DFT results

Within r²SCAN, the (001) surface of PbNb2O6 (space group C2/c) is found to have a surface energy of 0.68 J/m².

cubic K6MgI8 (space group Fm-3m, cubic) was studied in HSE, where its calculated least direct gap equals 4.60 eV and its calculated band gap with spin-orbit coupling equals 4.26 eV.

LiCuGaAlS4 (space group I-4) was studied in r²SCAN, where its shear modulus equals 31 GPa and its Young's modulus equals 81 GPa.

orthorhombic KZnH3 (space group P212121, orthorhombic) was studied in r²SCAN, where its density equals 2.25 g/cm³, its energy above competing phases equals -5 meV/atom and its cohesive energy equals 2.10 eV/atom.

Within r²SCAN, orthorhombic PbGa2O4 (space group Ama2, orthorhombic) is found to have a calculated band gap of 4.00 eV.

Within r²SCAN, tetragonal Ra2PoO4 (space group I4/mmm, tetragonal) is found to have a bulk modulus of 96 GPa.

monoclinic CsRbGdLuO4 (space group P2/m, monoclinic) was studied in HSE, where its calculated least direct gap equals 4.21 eV and its calculated band gap with spin-orbit coupling equals 3.87 eV.

Within r²SCAN, monoclinic TiTa2O7 (space group C2/c, monoclinic) is found to have a calculated least direct gap of 2.73 eV.